| formula | space group | case | method | remark | result |
|---|---|---|---|---|---|
| alpha-Al2O3 | R-3c | Hf on Al's site next to a vacancy of O, in its lowest form at each charge | DD-r2SCAN | the spin is unsure; not checked against measurements | relaxation volume for q = -1, EF at the VBM 9.8 Å^3; relaxation volume for q = -1, EF at the CBM 1.7 Å^3 |
| the reaction Al(iPr-amd)(C2H5)2* → Al(iPr-amd)(C2H5)* + C2H5* on Al-terminated NiAl(100) | - | iPr-amd: N,N'-diisopropylacetamidinate | r2SCAN+rVV10//rev-vdW-DF2 | the same calculation in rev-vdW-DF2 missed its lab check; a bond is so stretched that an adsorbate may be little more than its pieces | ETS − EIS, with the adsorbed reactant as initial state 0.35 eV |
| wurtzite AlN with As on 2.08% of the anion sites | - | stress-free, Al48N47As cell | r2SCAN+rVV10 | - | mean net Bader charge of Al 2.50 e; mean net Bader charge of N -2.50 e; mean net Bader charge of As -2.31 e |
| tetragonal rutile stannic oxide | - | N-Zn pair (N_O–Zn_Sn), charge +2, spin 1/2, about C1 symmetry, nucleus: O with 1 N at 1.35 Å and 2 Sn at 2.14 to 2.30 Å, 1.35 Å from the atom with the most spin | HSE06 | - | net p-electron spin within the atom's projector augmented-wave sphere 0.141 electrons |
| Mo3Si | Pm-3n | Sb on Mo's site | optB86b-vdW on r2SCAN geometries | not checked against measurements | solution energy of Sb relative to bulk Sb and bulk Mo 3.51 eV |
| (111) surface of germanium with every outermost atom terminated by a single hydrogen atom | - | etch step Cl2(g) → Cl (on a further Ge) + Cl (on the site's neighbour Ge), with the surface's Ge-Ge and Ge-Ge parted, and Ge-H formed (the first reaction of Cl2 near the Ge-Ge back bond of (*Ge)3GeH), in-plane cell area of 1.25 nm² | HSE06-D3(BJ)//r2SCAN+rVV10 | r2SCAN+rVV10 missed its lab check on barriers; a lower path may exist; another bond may react more easily; its electronic state is in doubt | activation energy from the adsorbed state 0.82 eV; ΔE‡ measured from the separated reactants 0.56 eV; backward barrier 1.47 eV; overall reaction barrier, taken as the greatest climb from any state to one after it 0.82 eV |
| N_O-F complex near the a-Al2O3/a-InGaZnO4 interface | - | 2.5 Å into the a-InGaZnO4 from interface 1 | r²SCAN | one site in one model; a metastable level in HSE06; the glass itself may hold the carrier; includes a wider rearrangement of the stack; an unsure charge correction; the same calculation in HSE06 missed its lab check | -1/-2 trap level above the valence band edge of amorphous InGaZnO4 0.86 eV |
| zinc-blende aluminium phosphide | - | Pb incorporated on the Al sublattice | r²SCAN | this charge state isn't settled | nearest-neighbour Pb–P distance, charge state 0 2.63 Å; lead displacement from the lattice site in the 0 charge state 0.04 Å |
| SiF3CH3 on the Co/Si-terminated (110) surface of CoSi2 | - | - | optB88-vdW//rev-vdW-DF2 | the same calculation in rev-vdW-DF2 missed its lab check on binding energies | harmonic Gibbs free energy of adsorption at 10 Pa and 200 °C 0.75 eV; harmonic Gibbs free energy of adsorption at 10 Pa and 300 °C 0.97 eV; harmonic Gibbs free energy of adsorption at 10 Pa and 400 °C 1.19 eV |
| Sr4Ti3O10 in the Ruddlesden-Popper structure | - | (001) growth plane, 0% equibiaxial strain, Cmce, ideal Ruddlesden–Popper axes a ≤ b | LDA | the same calculation in r2SCAN+rVV10 missed its lab check; r2SCAN+rVV10 missed a lab check of how strain shifts anatase's soft mode | soft-mode fraction of the ionic dielectric constant along a 0.38; proportion of the ionic dielectric response along b arising from the soft phonon 0.38 |
| second transition state in the aqueous cleavage of the Si-C bond of Si(OH)2F-CH2SiH3 (a cluster model of SiC or SiCO) by H3PO4 | - | 3 further explicit waters, etchant at 1 mol/L, associative path; at this point: Si-C breaks and 2 H transfers | B3LYP-D4/C-PCM | - | silicon–carbon separation along the bond to the leaving group 1.986 Å; imaginary frequency magnitude 1221 cm⁻¹ |
| gaseous Mo(C2H4)(CO)3 | - | name: tricarbonyl(ethylene)molybdenum | G0W0@ωB97X-D3(BJ)//ωB97X-D3(BJ) | not checked against measurements | negative of the energy of occupied level 13 relative to vacuum, counted from the highest, degenerate levels grouped 16.6 eV; negative of the energy of occupied level 14 relative to vacuum, counted from the highest, degenerate levels grouped 17.9 eV; negative of the energy of occupied level 15 relative to vacuum, counted from the highest, degenerate levels grouped 18.4 eV; negative of the energy of occupied level 16 relative to vacuum, counted from the highest, degenerate levels grouped 20.0 eV; negative of the energy of occupied level 17 relative to vacuum, counted from the highest, degenerate levels grouped 24.8 eV; negative of the energy of occupied level 18 relative to vacuum, counted from the highest, degenerate levels grouped 33.4 eV |
| a-SiOCN containing 11 at.% H (Si40O40N18C10H14 cell) | - | reaction Si-O + H2S → Si-SH + H-O of one molecule with one Si-O bond, at one 1.68 Å bond picked for a low product, with the attacked Si bonded to 2 O, 1 N and 1 C, and the leaving O to 2 Si at an angle of 153° to the bond | rev-vdW-DF2 on r2SCAN+rVV10 geometries | the same calculation in r2SCAN+rVV10 missed its lab check on reaction energies; the glass is a bond-switching model | ΔrE relative to the infinitely separated molecule and glass, negative if exoergic 0.02 eV |
| SiHI3 adsorbed on Ni-terminated δ-Ni2Si(100) (axes b < a < c) precovered with 15.3 Si per nm² | - | 1.05 nm² cell | rev-vdW-DF2 | - | maximum I-Si bond length within the adsorbate 2.47 Å; intramolecular Si–H bond length of the adsorbed species 1.49 Å |
| (-111) surface of HfF4 | - | reaction Hf(C2H5)* + F* + Zn(C2H5)2(g) → Hf(C2H5)2* + ZnF(C2H5)(g) at a top Hf atom (originally bonded to 6 F), cell area 1.78 nm² | RPBE//r2SCAN+rVV10 | not checked against measurements | ligand-uptake reaction energy 1.35 eV |
| wurtzite aluminum nitride | - | aluminum–nitrogen divacancy (V_Al–V_N), spin-polarized, total moment 0 μB at charge state 0 and 1 μB at charge state -1 | HSE06 | a lower electronic state was found; such energies were too low in their lab check | vertical transition energy for radiative electron capture, initial charge state 0 1.77 eV; vertical optical ionization energy, electron to the conduction band, initial charge state -1 4.43 eV; vertical emission energy for radiative hole capture at charge state -1 1.17 eV; optical ionization energy (vertical) for hole detrapping from charge 0 3.82 eV |